Calculated properties

amorphous Ga-Zn oxide (Ga:Zn = 1:5), O atom (neighbours Ga at 1.85 Å (which has 4 O), Zn at 1.91 Å (4 O), Zn at 2.04 Å (4 O), Zn at 2.09 Å (4 O)), defect-free, quenched sample 5, 1 eV broadening, energy scale calibrated to ZnO's measured peak; LAK with a full core hole on r2SCAN geometries (remark: such values missed their lab check; a learned potential made the glass); onset energy of the oxygen K-edge NEXAFS spectrum at the 0.25 Mb level 532.69 eV; O K-edge XAS intensity-weighted average energy (IWAE, 528–548 eV) 538.64 eV; oxygen K-edge absorption peak energy (1st of 2 peaks) 535.3 eV; energy of the 2nd of 2 maxima in the oxygen K-edge X-ray absorption spectrum 537.6 eV
amorphous-phase Ga2O3, O atom (neighbours Ga at 1.82 Å (which has 4 O), Ga at 1.94 Å (5 O), Ga at 1.98 Å (6 O); 2.28 Å from the defect) at an O vacancy (charge +2; the missing O was bonded to 3 Ga; nearest metals Ga at 2.1 Å, Ga at 2.1 Å, Ga at 2.2 Å, Ga at 3.1 Å and Ga at 3.1 Å), broadening = 1 eV, energy calibrated to expt. ZnO peak; LAK with a full core hole on r2SCAN geometries (remark: such values missed their lab check; a learned potential made the glass); onset energy of the oxygen K-edge NEXAFS spectrum at the 0.25 Mb level 532.77 eV; O K-edge XAS intensity-weighted average energy (IWAE, 528–548 eV) 538.94 eV; oxygen K-edge absorption peak energy (1st of 4 peaks) 533.8 eV; energy of the 2nd of 4 maxima in the oxygen K-edge X-ray absorption spectrum 536.4 eV; O K-edge absorption peak energy (3rd of 4 peaks) 540.0 eV; O K-edge NEXAFS peak position (4th of 4) 543.0 eV